Simulation summary

crystal & symmetry & functional & remark & ΔE$_{mix}$ vs. F$\bar{4}$3m Cu$_5$O$_8$ and F$\bar{4}$3m Pd$_5$O$_8$ [meV per atom] \\
\hline
Cu4PdO8 & F-43m & WC & doubtful: it includes the strain energy of another functional's geometry & 99.92 \\